Mg3In2Sn [Cmmm] | r2SCAN | interband ε2 (0.5 eV) 171 | interband ε2 (0.75 eV) 84 | interband ε2 (1 eV) 28 | interband ε2 (1.25 eV) 14 | interband ε2 (1.5 eV) 8.8 | interband ε2 (2 eV) 14
Pd12Cu3In [P4/mmm] | r2SCAN | interband ε2 (3 eV) 9.3 | interband ε2 (5 eV) 6.1
Ta5Ru [C2/m] | r2SCAN | interband ε2 (0.5 eV) 64 | interband ε2 (0.75 eV) 35 | interband ε2 (1 eV) 33 | interband ε2 (1.25 eV) 33 | interband ε2 (1.5 eV) 31 | interband ε2 (2 eV) 27
SrIrInSn [R3m] | r2SCAN | interband ε2 (3 eV) 5.9 | interband ε2 (5 eV) 5.3
Tl2AgCuSe4 [I-4] | r²SCAN+rVV10 | interband ε2 (3 eV) 4.3 | interband ε2 (5 eV) 6.3
VRh3Zn2 [Cmmm] | r2SCAN | interband ε2 (3 eV) 25 | interband ε2 (5 eV) 6.9
Mg2RhAg2 [Cmmm] | r2SCAN | interband ε2 (0.5 eV) 41 | interband ε2 (0.75 eV) 38 | interband ε2 (1 eV) 39 | interband ε2 (1.25 eV) 28 | interband ε2 (1.5 eV) 19 | interband ε2 (2 eV) 12
SrCaZn [P4/nmm] | r2SCAN | interband ε2 (0.5 eV) 59 | interband ε2 (0.75 eV) 28 | interband ε2 (1 eV) 18 | interband ε2 (1.25 eV) 17 | interband ε2 (1.5 eV) 16 | interband ε2 (2 eV) 6.2